Simulation summary

At the DFT (r2SCAN) level, the Sc-Ag compound Sc2Ag (space group Pnma) shows an average Bader charge of Sc of 1.36 e and an average Bader charge of Ag of -2.71 e.
At the DFT (r2SCAN) level, diruthenium phosphide (space group Pnma) shows an average Bader charge of Ru of 0.08 e and an average Bader charge of P of -0.16 e.
At the DFT (r2SCAN) level, Mg3ZrAg2 (space group P4/mmm) shows an average Bader charge of Mg of 1.42 e, an average Bader charge of Zr of -1.01 e and an average Bader charge of Ag of -1.63 e.
According to DFT (r2SCAN), Nd3CuSiS7 (space group P6_3) has an average Bader charge of Nd of 1.98 e, an average Bader charge of Cu of 0.39 e, an average Bader charge of Si of 2.72 e and an average Bader charge of S of -1.29 e.
At the DFT (r2SCAN) level, sodium dithionate (space group P-31m) shows an average Bader charge of Na of 0.90 e, an average Bader charge of S of 3.32 e and an average Bader charge of O of -1.41 e.
According to DFT (r2SCAN), the Cr-Pd-Cu compound CrPd4Cu3 (space group P4/mmm) has an average Bader charge of Cr of 1.00 e, an average Bader charge of Pd of -0.40 e and an average Bader charge of Cu of 0.20 e.
At the DFT (r2SCAN) level, the thallium calcium lead oxide Tl2CaPbO6 (space group R3) shows an average Bader charge of Tl of 1.58 e, an average Bader charge of Ca of 1.61 e, an average Bader charge of Pb of 2.11 e and an average Bader charge of O of -1.15 e.
According to r2SCAN+rVV10, Zn2(O2)F4 (space group C2/m) has an average Bader charge of Zn of 1.50 e, an average Bader charge of O of 0.00 e and an average Bader charge of F of -0.75 e.
According to DFT (r2SCAN), Rb2HgF4 (space group I4/mmm) has an average Bader charge of Rb of 0.91 e, an average Bader charge of Hg of 1.28 e and an average Bader charge of F of -0.78 e.
According to DFT (r2SCAN), the copper zinc phosphide CuZnP (space group R3m) has an average Bader charge of Cu of 0.20 e, an average Bader charge of Zn of 0.66 e and an average Bader charge of P of -0.86 e.
According to DFT (r2SCAN), the Ta-Ni compound Ta3Ni4 (space group I4/mmm) has an average Bader charge of Ta of 0.89 e and an average Bader charge of Ni of -0.67 e.
At the DFT (r2SCAN) level, the Ca-Rh-Sn compound CaRhSn (space group Pnma) shows an average Bader charge of Ca of 1.36 e, an average Bader charge of Rh of -1.29 e and an average Bader charge of Sn of -0.08 e.
At the r2SCAN+U level, the cesium neptunium oxide CsNp3O9 (space group P-1) shows an average Bader charge of Cs of 0.92 e, an average Bader charge of Np of 2.86 e and an average Bader charge of O of -1.06 e.
According to r2SCAN+rVV10, the cesium silver mercury bromide Cs2AgHgBr5 (space group Cmc2_1) has an average Bader charge of Cs of 0.84 e, an average Bader charge of Ag of 0.46 e, an average Bader charge of Hg of 0.77 e and an average Bader charge of Br of -0.58 e.
According to DFT (r2SCAN), zinc hydroxyphosphate (space group P-1) has an average Bader charge of Zn of 1.41 e, an average Bader charge of H of 0.62 e, an average Bader charge of P of 3.87 e and an average Bader charge of O of -1.46 e.
According to DFT (r2SCAN), zirconium carbosulfide MAX phase has an average Bader charge of Zr of 1.81 e, an average Bader charge of C of -2.21 e and an average Bader charge of S of -1.41 e.